Simulation summary

Within r²SCAN+rVV10, Na_Ba in scheelite-type BaWO4 (space group I41/a) (1 in 8) is found to have a net spin moment of the cell of 1 μB and a largest spin moment on one atom of 0.071 μB.